Calculated properties

A vacancy on the Se sublattice in BaCuSeF in P4/nmm was studied in DD-RSH-CAM, where its transition level (+2/0) above Ev equals 1.27 eV, its transition level (+2/0) below Ec equals 2.14 eV, its acceptor level (0/-1) above Ev equals 2.81 eV, its acceptor level (0/-1) below Ec equals 0.61 eV, its double acceptor level (-1/-2) above Ev equals 3.18 eV and its double acceptor level (-1/-2) below Ec equals 0.23 eV.

H in an interstitial position in β-SiC was studied in HSE06 hybrid DFT, where its transition level (+1/-1) above Ev equals 1.74 eV and its transition level (+1/-1) below Ec equals 0.49 eV.

Within r²SCAN+rVV10 with HSE06 band edges, a substitutional Ge impurity at the As site in InAsS3 in Cmc21 is found to have a transition level (+1/-1) above Ev of 0.64 eV and a transition level (+1/-1) below Ec of 0.85 eV.

Within r2SCAN meta-GGA, a complex of Zn at a substitutional site and interstitial Si in diamond cubic Si in Fd-3m (remark: Zn_Si–Si_i(+1) has rearranged away from the named sites; Zn_Si–Si_i(0) has rearranged away from the named sites) is found to have a donor level (+1/0) above Ev of 0.39 eV.